DFT results

DFT-PBEsol predicts that orthorhombic Ta₅V (Cmmm) has a V/N of 17 Å3/atom.